First-principles data

Within r2SCAN+U, orthorhombic CdNiF4 [Cmmm, #65] is found to have a Cd 4d orbital occupancy per atom of 9.9, an occupied Cd 4d band center relative to the valence band maximum of -5.62 eV, a Ni 3d orbital occupancy per atom of 8.1, an occupied Ni 3d band center relative to the valence band maximum of -1.78 eV, a F 2p orbital occupancy per atom of 5.8 and an occupied F 2p band center relative to the valence band maximum of -2.96 eV.